{"formula": "ordered PbS0.4Se0.6", "sg": "R-3m", "xc": "DFT-r2SCAN", "volume per atom [Å^3/atom]": 28.1}
{"formula": "cristobalite-type BPO4", "sg": "I-4", "case": "+1.6% biaxial strain in the (001) plane", "xc": "DFT-PBEsol", "calculated electronic band gap [eV]": 7.24}
{"formula": "InGaAl2O6", "sg": "R3", "case": "-1.2% [0001] uniaxial strain", "xc": "DFT-PBEsol", "remark": "doubtful", "direction-averaged hole mass mh (harmonic mean) [m₀]": 1.633}
{"formula": "SiO2", "sg": "C2/c", "case": "-2.25% biaxial strain in the (001) plane", "xc": "PBE+D3", "E_strained − E_unstrained [meV atom⁻¹]": 4.504, "average in-plane stress (tensile positive) [GPa]": -1.946}